First-principles data

Formula, Space group, Case, Functional, Remark, Result
monoclinic zirconium oxide, -, "F_O–Va_O complex, charge -1, on the O site with 4 Zr at 2.15 to 2.27 Å and the O site with 3 Zr at 2.05 to 2.16 Å, atom: Zr with 5 O at 2.10 to 2.25 Å and 1 F at 2.23 Å, 2.0 Å from the defect", r²SCAN, -, ground-state Bader charge of Zr 1.77 e; Zr Bader charge variation ΔQ with respect to the perfect lattice -0.89 e
ordered Hf0.5Zr0.5O2, Pc, "point defect Mg_Hf, polar orthorhombic phase, Hf and Zr in alternate (001) planes, charge -2, atom: Zr with 7 O at 1.98 to 2.28 Å, 3.6 Å from the defect", r²SCAN, -, ground-state Bader charge of Zr 2.65 e; Zr Bader charge variation ΔQ with respect to the perfect lattice -0.02 e
amorphous ZrO2 between TiN(001) electrodes with 5.2 more O per nm², -, Zr atom (bonded to 7 O at 2.07 to 2.32 Å; 3.7 Å into the amorphous ZrO2 from the electrode's outer plane) in a stack, r²SCAN, one small model of the interface, Bader charge on Zr in the ground state 2.67 e; electron gain Δn at the core-hole site (bands within ~1 eV of EF) 0.34
m-hafnium dioxide, -, "Zr_Hf–Va_O complex, charge +2, on the O site with 3 Hf at 2.04 to 2.14 Å, atom: Zr with 6 O at 2.03 to 2.21 Å, part of the defect", r²SCAN, -, ground-state Bader charge of Zr 2.61 e
silicon, Fd-3m, "Zr_Si at the (111) extrinsic stacking fault, defect charge of 0", r2SCAN (VASP), -, QTAIM charge of Zr in the site adjacent to the fault plane 1.3 e; distance from Zr on the site closest to the fault plane to its nearest Si neighbor 2.557 angstrom; off-center displacement of Zr at the site closest to the fault plane 1.02 angstrom; Bader charge of Zr far from the fault 1.4 e; shortest Zr–Si bond length far from the fault 2.546 angstrom; off-center displacement of Zr far from the fault 0.89 angstrom